Calculated properties

single interstitial Co atom in a-Hf$_{2}$Si$_{2}$O$_{5}$N$_{2}$, for q = +3, averaged over cells with only the lowest-energy site of each counted / DFT-r2SCAN (remark: this method missed its lab check; a learned potential made the glass; charge or spin leaves the guest in some cells) / d$_{NN}$ of Co: 1.94 Å
one Co interstitial in carbon-doped oxide (SiCOH) with one in four bridges being CH$_{2}$, for q = -1, averaged over cells with only the lowest-energy site of each counted / DFT-r2SCAN (remark: this method missed its lab check; the glass is a bond-switching model) / d$_{NN}$ of Co: 1.60 Å